DFT results

| Formula | Functional | Separation between the metal and substrate slabs [Å] |
|---|---|---|
| Ni (111)/SrF₂ (111) | r²SCAN+rVV10 | 2.22 |
| Rh (111)/Hf-terminated SrHfO₃ (010) | r²SCAN+rVV10 | 2.05 |
| Nb(110) on TiO2-ended BaTiO3(001) (cubic perovskite structure) | r²SCAN+rVV10 | 1.81 |
| Os(0001) on BN(0001) (layered boron nitride structure) | r²SCAN+rVV10 | 3.47 |